Computed values

PBEsol ΔSCF on r²SCAN+rVV10 geometries predicts that an N atom (in a molecule with no bond to the surface; bonded to 2 H and C; accepting an H bond from O, donating an H bond to O) of intact adsorbed BuNH2 on α-cristobalite SiO2(101) surface with 4.9 single silanol groups per nm² (surface coverage 0.61 nm⁻²) (remark: not checked against measurements) has a core-level N 1s binding-energy shift (relative to N bonded to 2 H and C in gaseous BuNH2) of 0.55 eV. RPBE ΔSCF on r²SCAN+rVV10 geometries gives an N atom (in C6H16NSi; bonded to 2 C and Si) of reacted SiH3(NiPr2) (split into C6H16NSi (on Cu) and H (on Cu)) on bare Cu(111) slab (surface coverage 1.14 nm⁻²) (remark: not checked against measurements; other products may be lower) a N 1s binding energy shift relative to N bonded to 2 C and Si in gas-phase SiH3(NiPr2), with the work function of the adsorbate-free surface added of -1.08 eV. PBEsol ΔSCF on r²SCAN+rVV10 geometries predicts that an N atom (bonded to 2 C and Ta, and to Si of the surface; N-C 1.48 Å, N-Ta 2.47 Å, N-surface Si 1.89 Å) of intact adsorbed Ta(NMe2)5 on bare Si(100) slab with p(2×2) dimer buckling (surface coverage 0.85 nm⁻²) (remark: not checked against measurements; partly dissociated, with a bond stretched by over 18%; at best metastable, as a reacted form is lower) has a core-level N 1s binding-energy shift (relative to N bonded to 2 C and Ta in gaseous Ta(NMe2)5, 1.44, 1.45 and 2.03 Å from its heavy neighbours) of 1.77 eV. PBEsol ΔSCF on r²SCAN geometries predicts that a Sn-on-Si substitution in β-Si3N4 (charge 0, atom: N with 3 Si at 1.75 to 1.76 Å, 3.0 Å from the defect) (remark: such values missed their lab check) has a N 1s binding energy shift with respect to the corresponding site in the pristine bulk of 0.23 eV and a N 1s BE shift referenced to the mean over N sites in the pristine host of 0.33 eV.